DFT results

Task: estimate the GGA-PBEsol result for SrTi7Ta8C16 in P-1.
Answer: bulk modulus 278 GPa

Q: What does r²SCAN give for tetragonal YMn2GeSi in I4mm?
A: The bulk modulus is 91 GPa.

Q: What does r²SCAN+U give for monoclinic GeO2 in C2/m?
A: The bulk modulus is 198 GPa.
As measured, GeO2 (rutile, P42/mnm) has a bulk modulus of 257.6 GPa (ultrasonics).

Q: What does r²SCAN+rVV10 give for AgIn3As2Te2 in C2?
A: The bulk modulus is 50 GPa.

Q: What does r²SCAN give for tetragonal Ag2CuSbTe4 in I-4?
A: The bulk modulus is 45 GPa.

Task: estimate the r²SCAN result for tetragonal Mg5GaSn in P4/mmm.
Answer: bulk modulus 47 GPa

Q: What does r²SCAN give for orthorhombic Ba4InTaO8 in Cmmm?
A: The bulk modulus is 111 GPa.

Task: estimate the r²SCAN+rVV10 result for orthorhombic Ag8MnSn3Te4S8 in Fmm2.
Answer: bulk modulus 52 GPa

Task: estimate the GGA-PBEsol result for YGa2 in P6/mmm.
Answer: bulk modulus 82 GPa

Q: What does r²SCAN give for trigonal CsPd2Te3 in P-3m1?
A: The bulk modulus is 19 GPa.

Q: What does GGA-PBEsol give for C14 SrMg2 in P63/mmc?
A: The bulk modulus is 27 GPa.

Task: estimate the r²SCAN result for hexagonal Hf3AuC2 in P6_3/mmc.
Answer: bulk modulus 183 GPa

Q: What does r²SCAN+rVV10 give for Sr8Mn15AgSb16 in Cm?
A: The bulk modulus is 47 GPa.

Task: estimate the r²SCAN+rVV10 result for orthorhombic ordered Ba1.5Ca0.5Ge in Ibam.
Answer: bulk modulus 23 GPa

Q: What does r²SCAN+rVV10 give for Bi8Ge7MoTe20 in Cm?
A: The bulk modulus is 31 GPa.

Q: What does r²SCAN+rVV10 give for LiCaGaF6 in P-31c?
A: The bulk modulus is 74 GPa.

Task: estimate the r²SCAN result for HfS in P4/nmm.
Answer: bulk modulus 132 GPa

Q: What does r²SCAN give for monoclinic Zr8O2N3 in C2/m?
A: The bulk modulus is 187 GPa.

Q: What does r²SCAN+U give for triclinic Y7CuMn8Te8O48 in P1?
A: The bulk modulus is 145 GPa.

Task: estimate the r²SCAN+rVV10 result for tetragonal Ni5AsSe2 in I4/mmm.
Answer: bulk modulus 55 GPa

Q: What does GGA-PBEsol give for tetragonal Pd2Bi in I4/mmm?
A: The bulk modulus is 134 GPa.

Task: estimate the r²SCAN result for orthorhombic NpAl4 in Imma.
Answer: bulk modulus 82 GPa

Q: What does r²SCAN give for rhombohedral Hf3N in R-3c?
A: The bulk modulus is 160 GPa.

Task: estimate the r²SCAN+rVV10 result for tetragonal ordered Mg0.2Zn0.8S in I-4.
Answer: bulk modulus 77 GPa

Q: What does r²SCAN give for rhombohedral Ag8RhV7F48 in R-3?
A: The bulk modulus is 18 GPa.

Task: estimate the GGA-PBEsol result for orthorhombic LiBa3Mg in Pmc2_1.
Answer: bulk modulus 11 GPa

Q: What does r²SCAN+rVV10 give for Ba8Bi5S in I-4?
A: The bulk modulus is 27 GPa.

Q: What does r²SCAN+U+rVV10 give for monoclinic V3O5 in P2/c?
A: The bulk modulus is 215 GPa.
Experiment gives V3O5 (P2/c) a bulk modulus of 269 GPa (single crystal, isothermal, linear PV fit, diamond anvil cell XRD).

Q: What does r²SCAN give for hexagonal Hf6NiSb2 in P-62m?
A: The bulk modulus is 133 GPa.

Q: What does r²SCAN+rVV10 give for tetragonal Pb4CrSn11Te16 in I4/mmm?
A: The bulk modulus is 39 GPa.

Task: estimate the r²SCAN result for orthorhombic ZrTi2O in Cmmm.
Answer: bulk modulus 152 GPa

Q: What does r²SCAN give for cubic Mg4RhAg3 in Im-3m?
A: The bulk modulus is 84 GPa.